DFT results

DD-RSH-CAM predicts that Au on the Si site (AuSi) in 4H-carborundum in #186 (Wyckoff 2b site, 4-fold coordinated by C, mean neighbour distance 1.89 Å) has a nearest-neighbour Au–C distance, charge state -1 of 2.13 Å, an off-centre displacement of the Au atom at charge -1 of 0.06 Å, a nearest-neighbour Au–C distance, charge state -2 of 2.14 Å, an off-centre displacement of the Au atom at charge -2 of 0.02 Å, a nearest-neighbour Au–C distance, charge state -3 of 2.16 Å and an off-centre displacement of the Au atom at charge -3 of 0.02 Å.